{"compound": "Sc-substituted wurtzite GaN (25% cation-site substitution)", "system": "(0001) film at -3% biaxial strain, one quasi-random Ga36Sc12N48 cell", "method": "r²SCAN+rVV10", "remark": "not checked against measurements", "kt² [%]": 1.5}
{"compound": "wurtzite AlN with 4.17% Ca and 4.17% Ge on the cation sublattice", "system": "stress-free, one quasi-random Al44Ca2Ge2N48 cell", "method": "DFT (LDA)", "remark": "the same calculation in r2SCAN+rVV10 missed its lab check", "kt² [%]": 7.9}
{"compound": "wurtzite AlN with 8.33% Zn and 8.33% Ti on the cation sublattice", "system": "(0001) film at -2% biaxial strain, one quasi-random Al40Zn4Ti4N48 cell", "method": "r²SCAN+rVV10", "remark": "this method missed its lab check", "kt² [%]": 4.3}
{"compound": "Be-substituted wurtzite ZnO (8.33% cation-site substitution)", "system": "(0001) film at +2% biaxial strain, one quasi-random Zn44Be4O48 cell", "method": "DFT-PBEsol", "remark": "not checked against measurements", "kt² [%]": 10.7}
{"compound": "wurtzite Al₀.₆₇Sc₀.₃₃N alloyed with Si at 4.17% of the metal sites and C at 4.17% of the non-metal sites", "system": "stress-free, one quasi-random Al30Sc16Si2C2N46 cell", "method": "r²SCAN+rVV10", "remark": "this method missed its lab check", "kt² [%]": 18.9}
{"compound": "B-substituted wurtzite Al₀.₆₇Sc₀.₃₃N (8.33% cation-site substitution)", "system": "(0001) film at +3% biaxial strain, one quasi-random Al28Sc16B4N48 cell", "method": "DFT-PBEsol", "remark": "the same calculation in r2SCAN+rVV10 missed its lab check; functionals disagree widely", "kt² [%]": 41.5}
{"compound": "wurtzite AlN with 8.33% Mg and 4.17% V on the cation sublattice", "system": "stress-free, one quasi-random Al42Mg4V2N48 cell", "method": "r²SCAN+rVV10", "remark": "this method missed its lab check", "kt² [%]": 7.4}
{"compound": "wurtzite Ga0.75Sc0.25N with Al on 50% of the cation sites", "system": "stress-free, one quasi-random Al24Sc12Ga12N48 cell", "method": "DFT-r2SCAN", "remark": "not checked against measurements", "kt² [%]": 11.6}